DFT results

Q: What does r²SCAN give for NbZnLaSrO$_6$ (space group P1, #1) (remark: doubtful)?
A: The formation energy is -3.02 eV/atom.

Task: estimate the GGA-PBEsol result for Ti3Mo2Pd (space group P4/mmm).
Answer: lowest optical phonon at the zone centre (negative if imaginary) 69.76 cm⁻¹, resistivity from phonons at 300 K (in the basal plane) 29.44 μΩ cm, resistivity from phonons at 300 K (along c) 52.87 μΩ cm, electron-phonon coupling constant λ 0.723 and electrons' mean free path at 300 K 2.910 nm

Q: What does PET-OMat-S+D3(BJ) (machine-learned potential) give for Sb4S4I3Cl (space group Cm) (remark: without LO-TO splitting)?
A: The highest zone-center phonon frequency is 268 cm-1.

Task: estimate the OFR2 result for CrB-type niobium monoboride (space group Cmcm, #63) (+1.6% biaxial strain in the (001) plane).
Answer: density of states within about 0.2 eV of the Fermi level 0.247 states/eV per atom, mean Fermi velocity 5.833 10⁵ m/s, energy relative to the unstrained cell 9.903 meV/atom and mean in-plane stress, positive in tension 8.700 GPa

Task: estimate the GW (G₀W₀@r2SCAN) result for VMoTe$_4$ (space group P$\bar{6}$m2, #187) (-1.5% uniaxial strain along [1-100]) (remark: doubtful).
Answer: calculated band gap 0.23 eV

Q: What does HSE give for Tl2PbI3Cl (space group Cm)?
A: The formation energy is -0.88 eV/atom.

Q: What does PET-OMAD-S (machine-learned potential) give for BeZn2STeSe (space group C2)?
A: The volume is 21.1 Å³/atom.

Q: What does GGA-PBEsol give for Sr$_2$RbCsAs$_2$ (space group P4mm, #99)?
A: The calculated smallest direct gap is 0.996 eV.

Q: What does r²SCAN give for MoTiZr (space group P3m1, #156)?
A: The volume is 18.1 Å³/atom.

Q: What does r²SCAN give for YSc5WO12 (space group P1)?
A: The volume is 11.7 Å³/atom.

Q: What does WC give for CaKSb (space group P4/nmm, #129) (remark: doubtful)?
A: The hole mass (harmonic mean over directions) is 2.231 m_e.

Task: estimate the GGA-PBEsol result for chalcopyrite CuInS2 (space group I-42d) (-1.5% biaxial strain in the (001) plane).
Answer: calculated band gap 0.00 eV
Experiment gives unstrained CuInS2 (chalcopyrite, I-42d) a band gap of 1.55 eV (direct).

Task: estimate the PET-OMat-S (machine-learned potential) result for InGeTe2 (space group R-3m) (+0.5% uniaxial strain along [1-100]).
Answer: volume 28.9 Å³/atom

Q: What does r²SCAN give for In6P3AsSb2 (space group P3m1) (-0.5% uniaxial strain along [1-100])?
A: The lowest optical phonon at the zone centre (negative if imaginary) is 26.06 cm⁻¹.

Q: What does GGA-PBEsol give for CdPt$_4$Ba (space group F$\bar{4}$3m, #216)?
A: The volume is 19.0 Å³/atom.

Task: estimate the GGA-PBEsol result for InHBr (space group C2/m, #12) (remark: doubtful).
Answer: lowest optical phonon at the zone centre (negative if imaginary) -76.25 cm⁻¹